Calculated properties

compound & case & method & remark & result \\
\hline
Mo impurity at the Σ7 (321)[-111] symmetric tilt grain boundary of face-centered cubic Ir & segregation site: most open Ir, boundary area per solute atom = 0.83 nm² & r2SCAN & this method missed its lab check & dopant or impurity segregation energy, bulk Ir substitutional site as zero (negative if trapped) 0.03 eV \\
Zr at the coincidence interface of Ir(111) with Ta-terminated WC-type TaN(0001) & substituting on the most open Ir site, one solute atom per 1.02 nm², matched at 16:13 surface cells, rotated by 13.9°, TaN strained by 2.7% and 2.7% & r2SCAN & not checked against measurements; an idealized interface, with no sites tried inside the TaN & dopant or impurity segregation energy, bulk Ir substitutional site as zero (negative if trapped) 1.47 eV \\
Ni at the Ir/α-Al$_{2}$O$_{3}$ coincidence phase boundary, (111) plane of Ir against the Al-terminated (0001) plane of α-Al$_{2}$O$_{3}$ & one solute atom per 0.77 nm², with Al$_{2}$O$_{3}$ strained -1.1% and -1.1% to fit a 3:1 surface-cell match at 30° rotation & RPBE & not checked against measurements; an idealized interface, with no sites tried inside the Al2O3; the cell's two interfaces act on each other across the thin layer & impurity segregation energy from substitutional solution in bulk iridium, energetically most favourable site (negative if bound) -0.26 eV \\